When Ar randomly substituted for Si in orthorhombic TiSi2 (titanium disilicide) in Fddd (6.2 defects per 100 lattice sites, i.e. 9% of the Si sublattice) is calculated with LDA on PBEsol geometries (remark: many defects may have changed form on relaxing), the g(E_F), electronic density of states per atom at the Fermi level is 0.45 states/(eV atom).
When a surface Ti atom (bonded to 2 H and 9 Ti, and to Si of the adsorbate; 0.2 Å above the adsorbate-free surface's top heavy atom) beside the adsorbed product of the step SiH4 → SiH3* + H* on pristine titanium (0001) substrate (areal coverage of 0.84 per square nanometer) is calculated with RPBE ΔSCF on r²SCAN+rVV10 geometries (remark: its lab check passed, but had no case like this; the product may have lower forms), the Ti 2p3/2 binding energy (referenced to the Fermi level, calibrated to one measured line) is 453.74 eV and the XPS chemical shift of Ti 2p3/2 from the substrate component is 0.00 eV.
When an O atom (bonded to 1 In, 1 Ga and 1 Zn; 3.06 Å from the defect) at an O vacancy (charge 0; the missing O was bonded to 2 In and 1 Ga; nearest metals In at 1.6 Å, Ga at 1.7 Å, In at 2.2 Å, In at 3.1 Å and Zn at 3.5 Å) in amorphous In-Ga-Zn oxide (In:Ga:Zn = 3:1:1) is calculated with r2SCAN meta-GGA (remark: not checked against measurements; a learned potential made the glass; with the core hole its sign may differ), the initial-state O 1s core-level shift (CLS) from the mean O binding energy in the defect-free film is -0.27 eV and the O 1s binding energy shift in the initial-state approximation, relative to the same atom without the defect is -0.02 eV.
When an O atom (bonded to 3 Ga; 3.94 Å from the defect) at interstitial H (charge -1; as a hydroxyl; nearest metals Zn at 2.3 Å, Ga at 2.5 Å, Ga at 3.1 Å, Zn at 3.4 Å and Ga at 3.4 Å) in amorphous Ga-Zn oxide (Ga:Zn = 2:1) is calculated with r2SCAN meta-GGA (remark: not checked against measurements; a learned potential made the glass; metals trap two of the electrons; without the cell's charged background, about 0.2 eV higher per unit of positive charge; with the core hole its sign may differ), the initial-state O 1s core-level shift (CLS) from the mean O binding energy in the defect-free film is 0.42 eV and the O 1s binding energy shift in the initial-state approximation, relative to the same atom without the defect is 0.00 eV.
We ran r²SCAN+rVV10//rev-vdW-DF2 on H adatom on Si-terminated tetragonal MoSi2(112) at a CO precoverage of 9.7 nm⁻² (A = 1.24 nm²) (remark: the same calculation in rev-vdW-DF2 missed its lab check on clean surfaces; the surface itself rearranges; the layer rearranges into a lower form than its reference; may include a further rebuilding of the surface) and found that its E_f [reference species: H2(g)] is 2.17 eV and its ΔE_ads relative to the clean surface (positive = weaker adsorption) is 2.79 eV.
When C on P's site next to P on In's site in zinc-blende InP in F-43m (charge -1, C3v symmetry, atom: the defect's C, with 1 P and 3 In as neighbours) is calculated with r2SCAN meta-GGA, the single-atom spring constant k_max along the stiffest direction with all other atoms clamped is 20.6 eV/Å², the second-largest eigenvalue of the single-atom Hessian (all other atoms frozen) is 6.79 eV/Å² and the minimum principal value of the onsite force-constant tensor Φ_ii (all other atoms clamped) is 6.77 eV/Å².
When gaseous AlBr3(PMe3) (name: tribromo(trimethylphosphine)aluminium) is calculated with G0W0@ωB97X-D3(BJ)//ωB97X-D3(BJ) (remark: not checked against measurements), the vertical ionization energy from occupied level 8 (counted from the HOMO, degenerate levels as one) is 15.4 eV, the vertical ionization energy from occupied level 9 (counted from the HOMO, degenerate levels as one) is 16.0 eV, the vertical ionization energy from occupied level 10 (counted from the HOMO, degenerate levels as one) is 16.5 eV, the vertical ionization energy from occupied level 11 (counted from the HOMO, degenerate levels as one) is 19.1 eV, the vertical ionization energy from occupied level 12 (counted from the HOMO, degenerate levels as one) is 23.2 eV and the vertical ionization energy from occupied level 13 (counted from the HOMO, degenerate levels as one) is 23.6 eV.
When CHOH adsorbed on Mo(321) precovered with 1.8 acac per nm² (1.67 nm² cell, acac: acetylacetonate) is calculated with r²SCAN+rVV10//rev-vdW-DF2 (remark: the same calculation in rev-vdW-DF2 missed its lab check on clean surfaces; the layer has a lower arrangement that the search missed; the clean surface's cell may differ in width), the ΔE_ads relative to the clean surface (positive = weaker adsorption) is 0.00 eV.
We ran r²SCAN molecular dynamics on the recoil ejection of H from the surface of initially bare Si(100), with buckled dimers (p(2×2)), then modified (added H: 13.5 per nm²) (kick along the outward normal to the H atom, which has 1 H-Si bond to the surface and is outermost, 1.18 nm² cell at 0 K) (remark: this method missed its lab check on differences between elements' cohesive energies) and found that its E_th for recoil ejection is 4.18 eV and its ratio of the threshold recoil energy T_th to the fixed-atom removal energy E_rem is 1.09.
We ran HSE06 hybrid DFT on the Al-Zr pair (Al_Y–Zr_Y) in cubic yttrium(III) oxide (charge 0, spin 1/2, on the Y site with 6 O at a mean 2.28 Å and the Y site with 6 O at a mean 2.28 Å, about C1 symmetry, nucleus: Y with 6 O at 2.24 to 2.42 Å, with the most spin) (remark: hardly checked against measurements for such a metal; the orbital term is left out, and may be large; the isotropic part lacks core polarization) and found that its A_iso(⁸⁹Y) is -50.1 MHz and its axial component b of the ⁸⁹Y hyperfine tensor (where A∥ = a + 2b) is -4.33 MHz.
When SiI3N(CH3)2 adsorbed on Si-terminated HfSi(210) (axes b < c < a) is calculated with rev-vdW-DF2 (remark: this method missed its lab check; an adsorbate has partly split; some starts fell apart, so it may be short-lived), the adsorption energy, with more negative values meaning stronger binding is -2.52 eV and the formation energy against CH4(g), NH3(g), SiH4(g), HI(g) and H2(g) is -3.18 eV.
We ran ωB97X-D3(BJ) on the transition state for the gas-phase protolysis reaction Rh(NH2)F5 + NH3 → Rh(NH2)2F4 + HF (quartet PES) and found that its modulus of the imaginary frequency ω‡ is 167 cm^-1, its Hirshfeld charge of the first reactant fragment is -0.31 e and its N_α − N_β on the first reactant fragment is 2.09.
When a 2-atom Mn cluster on clean beta-phase Si3N4(0001) (most stable structure located, not reacted with the substrate) is calculated with r²SCAN+rVV10 (remark: this method missed its lab check; the flat form may be barely stable, or a saddle; the surface is metastable, as it has a lower form), the energy released per atom when isolated adatoms aggregate into the cluster (positive if exothermic) is -0.68 eV, the single-atom removal energy, referenced to an isolated adatom on the surface is -1.37 eV and the average binding energy per atom of the supported cluster, free-atom reference (positive = bound) is 3.80 eV.
When a Si dangling bond (backed by two Si and one O) near the interface of HfO2 on Si(001) (0.6 Å into the Si from interface 2, the lower (001) face of Si against HfO2, total charge 0, reaction: among the atoms of Si-F + H2O, a step that breaks Si-F, Hf-O, O-Hf, Hf-O and O-H and forms Si-O, O-Hf, O-H, Hf-F and Hf-O) is calculated with r²SCAN + transition-state theory with a kT/h prefactor (remark: one path at one site in one model; a more direct path may be much lower; an end point may not be fully relaxed; not checked against measurements), the log10 k_f (k_f in s⁻¹, ZPE-corrected) at 125 °C is -10.2 and the log10 k_f (k_f in s⁻¹, ZPE-corrected) at 400 °C is -0.5.
We ran r²SCAN molecular dynamics on a struck N lattice atom in hexagonal GaN (gallium(III) nitride) in P63mc (wurtzite lattice, 4 Ga nearest neighbours, simulation cell of 192 atoms at 0 K, initial velocity at roughly 3° to [11-20] and 38° to the direction towards a bonded neighbour, along a line passing 0.2 Å from the N atom 3.2 Å in front, a single 15.7 eV recoil event) and found that its PKA kinetic energy at t = 26.91 fs is 2.44 eV, its PKA kinetic energy at t = 38.41 fs is 1.29 eV, its PKA kinetic energy at t = 59.07 fs is 0.02 eV, its PKA kinetic energy at t = 88.78 fs is 0.45 eV, its PKA kinetic energy at t = 130.89 fs is 0.70 eV and its PKA kinetic energy at t = 195.81 fs is 0.16 eV.
We ran ωB97M-V/SMD//B3LYP-D4 on the third intermediate in the aqueous cleavage of the Si-Si bond of SiH(NH2)2-SiH3 (a cluster model of silicon-rich nitride) by water (3 further explicit waters, in pure water, associative path; at this point: adduct) and found that its Wiberg bond order (WBO) of the silicon–silicon bond to the leaving group is 0.81, its q_IAO(central Si) is 1.22 e and its IAO charge on the leaving Si is 0.18 e.
We ran r²SCAN+rVV10 with HSE06 band edges on substitutional Sn on the Se site (Sn_Se) in triclinic Ge4Se3S in P-1 (ordered alloy, Wyckoff site 2i with 3 Ge neighbors at an average distance of 2.57 Å, chemical potentials of the pure elements) (remark: not checked against measurements) and found that its formation energy with the Fermi level at midgap is 2.17 eV and its q minimizing the formation energy E_f(q) at E_F = E_g/2 above the VBM is 0.00 e.
We ran LAK on r²SCAN geometries on an O atom (bonded to 1 In and 2 Ga; 2.49 Å from the defect) at an O vacancy (charge +2; the missing O was bonded to 2 In and 2 Ga; nearest metals Ga at 2.3 Å, In at 2.3 Å, Ga at 2.4 Å, In at 2.6 Å and Ga at 3.4 Å) in amorphous In-Ga-O with In:Ga = 3:1 (remark: such values missed their lab check; a learned potential made the glass; includes a lasting rearrangement of the glass; the sign means little, as η is near 1) and found that its ¹⁷O QCC (C_Q) is -3.89 MHz.
When polar orthorhombic ZrO2 (space group 29) with cation-site Mg at 6.25% and compensating O vacancies on 3.12% of the O sublattice ((001)-oriented film at +2% epitaxial strain, biaxial, one Zr30Mg2O62 special quasirandom structure, uniform switching through the t-phase) is calculated with r²SCAN+rVV10 (remark: the tetragonal structure is distorted), the average anion displacement relative to the cations is 0.448 Å and the effective charge of an anion over its travel is -1.90 e.
We ran r2SCAN meta-GGA on an Sr atom dissolved interstitially in amorphous Si2N2O (in charge state 0, mean value across supercells) (remark: a learned potential made the glass; the guest binds to a flaw of the glass in some cells) and found that its net spin moment at the start of migration is 0.0 μ_B, its nearest-neighbour distance of Sr in the initial state of migration is 2.39 Å and its strain energy of the amorphous host at the initial state of the hop is 5.77 eV.
When interstitial F (F_i) diffusion in cubic PtAl2 (platinum dialuminide) in Fm-3m (F2 pressure of 1 bar, dilute limit assumed, compound phases excluded) is calculated with PBEsol + harmonic transition-state theory on rescaled r²SCAN geometries and vibrations (remark: not checked against measurements; the lowest interstitial has a host atom off its site, which may take a high barrier to reach; in the undisturbed crystal it would dissolve less, bind to vacancies more strongly and perhaps move faster; an unconverged hop may be higher; reaching this path from the most stable site may cost more; beyond the dilute limit, so only a formal value), the log₁₀[Φ/(atoms m⁻¹ s⁻¹)] at 100 °C is 38.7, the log₁₀[Φ/(atoms m⁻¹ s⁻¹)] at 400 °C is 29.6 and the log₁₀[Φ/(atoms m⁻¹ s⁻¹)] at 800 °C is 25.5.
When the reaction Si-C + H2S → Si-SH + H-C of one molecule with one Si-C bond in SiCO glass without hydrogen (carbon content 9 at.%, represented by Si42C10O64) (at a single Si–C bond (length 1.97 Å) picked for a low-lying product, the Si attacked having 3 O and 1 C bonded and the C leaving having 4 Si, angled 100°, 110° and 111° to the bond) is calculated with PBE0-D3(BJ) on r²SCAN+rVV10 geometries (remark: the glass is a bond-switching model), the computed electronic gap of the cell at k = 0 before the gas molecule enters is 6.84 eV, the computed HOMO–LUMO gap of the reactant-complex cell at Γ is 5.84 eV and the computed product-state energy gap of the cell at the Gamma point is 6.42 eV.
We ran r²SCAN ΔSCF on r²SCAN+rVV10 geometries on a Si atom (in SiH3; bonded to 3 H, and to 3 Cu of the surface) of reacted Si2H6 (split into SiH3 (on Cu and O) and SiH3 (on Cu)) on clean Cu2O(111) surface (areal coverage of 0.81 per square nanometer) (remark: its lab check passed, but had no case like this; another termination may be more stable; the surface is metastable, as it has a lower form; includes a rearrangement of the slab; other products may be lower) and found that its BE(Si 2p3/2) relative to E_vac of the surface prior to adsorption (single-line experimental calibration) is 105.39 eV.
When the etch reaction SrF2(s) + 2 CH3OH(g) → Sr(OCH3)2(g) + 2 HF(g) of bulk SrF2 in Fm-3m is calculated with rev-vdW-DF2//r²SCAN+rVV10 (remark: only r2SCAN+rVV10 has a lab check's verdict), the energy change of the overall reaction per etched atom is 5.58 eV.